First-principles data

Within r²SCAN+D3(BJ), the neutral V_F defect (site 3 of 4) in KHTeOF4 (P21, No. 4) (pure-element reservoirs, 32-atom supercell) is found to have an E_form of 4.7 eV.

Within HSE06, the (11-20) face of CsKCd2P2 (P-3m1, No. 164) (4.4 Å thick) is found to have a computed minimum direct energy gap of 1.555 eV.

Within r²SCAN+SOC, the (101) surface of ScTi2Ga4 (I4/mmm) (4.2 Å film) is found to have a work function Φ of 4.4 eV.

Within PBEsol, the Se_Cl defect in ZnN4H8Cl2 (C2/m, No. 12) (1 out of 6) is found to have an energy of substitution of 3.1 eV.

The Sc_Zr defect (site 2 of 3) in HfZrC2 (P3m1, No. 156) (1 out of 9) was studied in r2SCAN, where its density of states N(E) averaged over approximately EF ± 0.4 eV equals 0.152 states/eV per atom.

The (010) face of BaSrCrO4 (P21/m, No. 11) (11.5 Å thick) was studied in HSE06, where its E_vac − E_VBM equals 4.8 eV.

The (11-20) face of SnGe4S2Te3 (R3m, No. 160) (6.1 Å thick) was studied in r2SCAN, where its conduction band minimum below the vacuum level equals 4.2 eV.

Within PBEsol, the Ga_Ni defect in Co2PdNi (P-6m2, No. 187) (with 12.5% gallium) is found to have a density of states N(E) averaged over approximately EF ± 0.4 eV of 1.066 states/eV per atom, a spin polarisation near the Fermi level of -59.91 %, a total magnetization of the cell of 33.43 μB and a largest on-site spin moment of 1.815 μB.

SrSnSeS (Cm, No. 8) was studied in PET-OMAD-S (machine-learned potential), where its formation energy equals -1.3 eV/atom.

SnPt7Al4 (Cm, No. 8) (close dopant pair) was studied in r2SCAN, where its density of states N(E) averaged over approximately EF ± 0.4 eV equals 0.298 states/eV per atom and its energy change ΔE on forming the pair from isolated defects equals 1.000 eV.

Within PBEsol, a neutral Ti vacancy (next to 1 C and 3 N) in Ti8C2N3 (C2/m) (26-atom cell) is found to have a density of states N(E) averaged over approximately EF ± 0.4 eV of 0.479 states/eV per atom.

Sn substituting for Al in VNi2Al (Fm-3m) (1 in 8) was studied in r2SCAN, where its lattice parameter a equals 5.780 Å, its average bond length at the dopant site (8 nearest neighbors) equals 2.625 Å and its change in average atomic volume equals 1.651 %.

Mn substituting for Ir in IrB (Cmcm) (1 in 16) was studied in HSE06, where its density of states N(E) averaged over approximately EF ± 0.4 eV equals 0.109 states/eV per atom.

The (001) face of Au4Si (C2221, No. 20) (7.8 Å thick) was studied in LDA (remark: doubtful: it includes the strain energy of another functional's geometry), where its surface energy equals 1.2 J/m².

The (110) surface of AuZn4Ga (P4/mmm) (4.8 Å film) was studied in r²SCAN+SOC (remark: doubtful), where its work function Φ equals 4.5 eV.

Within HSE06, In2Ga3Al3N8 (R3m, No. 160) is found to have a computed largest energy gap near the Fermi level of 2.715 eV and a computed ε(lowest unoccupied) − ε(highest occupied) of 2.715 eV.

ThS2 (thorium disulphide) (Fm-3m, No. 225) was studied in HSE06, where its lattice parameter a equals 6.655 Å, its volumetric mass density equals 6.673 g/cm3, its average distance from each atom to its closest neighbor equals 2.882 Å and its shortest interatomic contact equals 2.882 Å. As measured, ThS2 (orthorhombic, Pnma) has a density of 7.36 g/cm³.

Within WC, SrTiSb2 (R-3m, No. 166) is found to have a density of states N(E) averaged over approximately EF ± 0.2 eV of 0.405 states/eV per atom and an average Fermi velocity of 3.765 10⁵ m/s.

As substituting for Ti in BaTiO3 (Amm2) (1 in 6) was studied in HSE06 (remark: doubtful: it includes the strain energy of another functional's geometry), where its energy of substitution equals 7.6 eV.

Within PBEsol, Mo substituting for Al in Co2AlSi2 (P-3m1) (1 in 6) is found to have an energy of substitution of 2.2 eV.

The (110) face of V2MoMn (Fm-3m, No. 225) (6.2 Å thick) was studied in PBEsol, where its work function Φ equals 4.8 eV.

Within r2SCAN, the (010) face of Mg2Pd3Zn4 (C2/m, No. 12) (7.8 Å thick) is found to have a work function Φ of 4.1 eV.

A neutral Co vacancy in Rh7Co (Fm-3m) (32-atom cell) was studied in PBEsol (remark: not the ground state), where its density of states N(E) averaged over approximately EF ± 0.4 eV equals 1.334 states/eV per atom, its spin polarisation near the Fermi level equals 1.39 % and its largest on-site spin moment equals 1.996 μB.

WIr (Cmmm, No. 65) was studied in r2SCAN, where its density of states N(E) averaged over approximately EF ± 0.4 eV equals 0.679 states/eV per atom.

Within PBEsol, the (110) face of TaW2Mo (Fm-3m, No. 225) (6.7 Å thick) is found to have a surface energy of 3.4 J/m².

Within PBEsol, a neutral Mn-on-Al antisite in Sc2Mn3Al (R-3m) (24-atom cell, from the pure elements) is found to have an E_form of 0.3 eV.

Within PBEsol, the I_Te defect in KHgTlTe (F-43m, No. 216) (1 out of 8) is found to have a computed largest energy gap near the Fermi level of 1.059 eV and a computed ε(lowest unoccupied) − ε(highest occupied) of 0.000 eV.

Cd substituting for Ag in Fe2AgS3 (Cmce) (1 in 4) was studied in PET-OMat-S (machine-learned potential), where its energy of substitution equals -0.4 eV.

Mg4SnSiO8 (P3m1, No. 156) was studied in LDA, where its computed largest energy gap near the Fermi level equals 2.961 eV and its computed ε(lowest unoccupied) − ε(highest occupied) equals 2.961 eV.

A (001) film of Au5Zn2Ga2 (thickness: approx. 10 Å, indexing: ordered cell) was studied in LDA (remark: doubtful), where its density of states N(E) averaged over approximately EF ± 0.2 eV equals 0.248 states/eV per atom.

Within r²SCAN+rVV10, TaMoRh8 (Cmmm, No. 65) is found to have a density of states N(E) averaged over approximately EF ± 0.4 eV of 1.060 states/eV per atom and an enthalpy of mixing ΔH_mix from the I4/mmm end members MoRh4 and TaRh4 of -13.38 meV/atom.

Within HSE06+D3(BJ), Zr3PTe14 (P1, No. 1) (close dopant pair) (remark: doubtful: it includes the strain energy of another functional's geometry) is found to have an energy change ΔE on forming the pair from isolated defects of -0.565 eV.